Calculations on Si_Hf–V_O in m-HfO₂ (oxygen site having 3 hafnium neighbours, mean distance 2.08 Å, excess of spin-up over spin-down worth 0 μB at charge +2 and 1 μB at charge +1) with HISS (remark: one charge is never the lowest (negative U); such barriers missed their lab check, and real ones can be far lower) yield a Marcus barrier for conduction-band electron capture by the +2 charge state of 0.01 eV. With r2SCAN+rVV10, we obtain for the band of the antisymmetric C-H stretch of CH3 bonded to C (2 modes per cell) at the reacting site after the step O-H* + (O)2Hf(NEtMe)2* → (O)3Hf(NEtMe)* + HNEtMe (earlier: Hf(NEtMe)4 binds at O-H and loses NEtMe as HNEtMe, then the grafted group loses NEtMe as HNEtMe to another O-H) on amorphous SiO2 with 4.1 OH per nm² (1.5 nm² cell) (remark: such values missed their lab check in r2SCAN+rVV10; one small patch, and a learned potential made the glass; the product may have lower forms) a harmonic frequency ω of the band's lowest-frequency mode of 3102 1/cm and an upper end of the band's harmonic frequency range of 3107 1/cm.